Compound; System; Functional; Remark; Result
cation-codoped polar orthorhombic Hf0.5Zr0.5O2 containing Gd (3.12% of cation sites) and Ta (3.12% of cation sites); fully relaxed, one Hf15Zr15GdTaO64 SQS, lowest unconstrained polarization switching pathway found for 32 f.u.; HSE06 on r²SCAN+rVV10 geometries; not checked against measurements; polarization reversal barrier 49.9 meV per formula unit
polar orthorhombic (Pca21) HfO2 with Sr on 6.25% of the cation sites and compensating vacancies on 3.12% of the O sites; stress-free, one quasi-random Hf30Sr2O62 cell, lowest unconstrained path found for polarization reversal in 32 formula units; r²SCAN+rVV10; not checked against measurements; polarization reversal barrier 22.9 meV per formula unit
polar orthorhombic (Pca21) ZrO2 with uncompensated vacancies on 3.12% of the O sites; stress-free, Zr32O62 cell, lowest unconstrained path found for polarization reversal in 32 formula units; HSE06 on r²SCAN+rVV10 geometries; "not checked against measurements; a path that begins at a vacancy wasn't tried"; polarization reversal barrier 41.1 meV per formula unit
Pca2₁ HfO2 with 6.25% Co on cation sites, compensated by vacancies on 3.12% of O sites; fully relaxed, one Hf30Co2O62 SQS, lowest unconstrained polarization switching pathway found for 32 f.u.; LDA; not checked against measurements; polarization reversal barrier 31.8 meV per formula unit
Pca2₁ Hf0.5Zr0.5O2 with 12.5% Sb on cation sites, compensated by vacancies on 3.12% of O sites; fully relaxed, one Hf14Zr14Sb4O62 SQS, lowest unconstrained polarization switching pathway found for 32 f.u.; LDA; not checked against measurements; polarization reversal barrier 27.6 meV per formula unit
Pca2₁ ZrO2 with 6.25% Y on cation sites, compensated by vacancies on 1.56% of O sites; (001) film with εxx = εyy = -3% in the film plane, one Zr30Y2O63 SQS supercell, all polar units switched together via the tetragonal phase; HSE06 on r²SCAN+rVV10 geometries; not checked against measurements; polarization reversal barrier 31.6 meV per formula unit
polar orthorhombic (Pca21) ZrO2 with Y on 3.12% of the cation sites and Ta on 3.12% of the cation sites; stress-free, one quasi-random Zr30YTaO64 cell, uniform polarization reversal through the tetragonal structure; PBEsol; not checked against measurements; "polarization reversal barrier 38.7 meV per formula unit; energy of the switched state referenced to the as-built state, dopants staying on the same sites -1.6 meV per formula unit; half of the polarisation reversal 2P_s along the c-axis 54.0 μC/cm²"
wurtzite Al0.67Sc0.33N with Ge on 18.8% of the cation sites and compensating vacancies on 6.25% of the cation sites; stress-free, one quasi-random Al20Sc16Ge9N48 cell, lowest unconstrained path found for polarization reversal in 48 formula units; HSE06 on r²SCAN+rVV10 geometries; not checked against measurements; polarization reversal barrier 48.8 meV per formula unit
polar orthorhombic (Pca21) HfO2 with Zr on 25% of the cation sites, with the dopants filling adjacent cation planes in turn, normal to the polar phase's c axis; stress-free, Hf24Zr8O64 cell, uniform polarization reversal with the polar and spacer layers swapping roles; HSE06 on r²SCAN+rVV10 geometries; "not checked against measurements; may be too low, as this method's own top may lie elsewhere; another path to the same state is lower"; polarization reversal barrier 48.6 meV per formula unit
polar orthorhombic (Pca21) HfO2 with Gd on 6.25% of the cation sites, Ce on 3.12% of the cation sites and compensating vacancies on 1.56% of the O sites; stress-free, one quasi-random Hf29Gd2CeO63 cell, uniform polarization reversal with oxygen crossing the cation planes, through Pbcm; r²SCAN; not checked against measurements; "polarization reversal barrier 166.7 meV per formula unit; energy of the switched state referenced to the as-built state, dopants staying on the same sites 18.2 meV per formula unit; half of the polarisation reversal 2P_s along the c-axis 69.6 μC/cm²"
wurtzite GaN with Be on 16.7% of the cation sites and Sn on 16.7% of the cation sites; stress-free, one quasi-random Ga32Be8Sn8N48 cell, uniform polarization reversal through the layered hexagonal structure; LDA; not checked against measurements; "polarization reversal barrier 397.5 meV per formula unit; energy of the switched state referenced to the as-built state, dopants staying on the same sites 0.8 meV per formula unit; half of the polarisation reversal 2P_s along the c-axis 136.2 μC/cm²"
polar orthorhombic HfO2 (space group Pca2₁); (101) film, -3% biaxial strain, homogeneous switching via Pbcm with O crossing the cation planes; r²SCAN; not checked against measurements; "polarization reversal barrier 145.8 meV per formula unit; half of the polarisation reversal 2P_s along the c-axis 68.0 μC/cm²"
wz-AlN with a cation-site In concentration of 16.7%; stress-free, one Al40In8N48 SQS, homogeneous ferroelectric reversal along the path through the layered-hexagonal nonpolar reference; HSE06 on r²SCAN+rVV10 geometries; not checked against measurements; polarization reversal barrier 312.6 meV per formula unit
Pca21-phase ZrO2 doped with 3.12% La and 3.12% Gd (cation-site basis) and containing 1.56% compensating O vacancies (O-site basis); unstressed, one Zr30LaGdO63 SQS, uniform polarization inversion, polar → tetragonal → reversed polar; r²SCAN+rVV10; not checked against measurements; "polarization reversal barrier 37.7 meV per formula unit; energy of the switched state referenced to the as-built state, dopants staying on the same sites 28.0 meV per formula unit; half of the polarisation reversal 2P_s along the c-axis 47.3 μC/cm²"
Pca2₁ ZrO2 with 3.12% Ba on cation sites, compensated by vacancies on 1.56% of O sites; (111) thin film, +1% epitaxial strain, one Zr31BaO63 SQS supercell, lowest unconstrained path found for ferroelectric switching of 32 f.u.; PBEsol; not checked against measurements; polarization reversal barrier 42.3 meV per formula unit
polar orthorhombic (Pca21) ZrO2 with Ti on 6.25% of the cation sites; (111) film at -1% biaxial strain, one quasi-random Zr30Ti2O64 cell, uniform polarization reversal with oxygen crossing the cation planes, through Pbcm; r²SCAN+rVV10; not checked against measurements; "polarization reversal barrier 110.3 meV per formula unit; energy of the switched state referenced to the as-built state, dopants staying on the same sites -1.9 meV per formula unit; half of the polarisation reversal 2P_s along the c-axis 66.4 μC/cm²; out-of-plane spontaneous polarization 39.2 μC/cm²"